Computed values

Compound; Symmetry; System; Functional; Remark; E_f [eV atom⁻¹]
Pd2AuIn; P4/mmm; -; PET-OMat-S (machine-learned potential); -; -0.44
La2YIn3S6; C2/m; -; optB88-vdW; doubtful: it includes the strain energy of another functional's geometry; -1.72
AlGaNAs; Pmm2; Pmm2-ordered, unlike-pair fraction 22%; MS0; -; -0.39
Rb2Sc2Bi2S; I4/mmm; -; DFT-LDA; doubtful: it includes the strain energy of another functional's geometry; -1.12
V3FeCo4; I4/mmm; -; MACE-MPA-0 (machine-learned potential); -; -0.11
Li2Cd2PSb; R3m; -; BEEF-vdW; -; -0.37
BaZn2; C2/c; -; PBEsol+D3; doubtful: it includes the strain energy of another functional's geometry; -0.12
Mo4Cr3WMn4Mg4; P-43m; -; GGA-PBEsol; doubtful; 0.38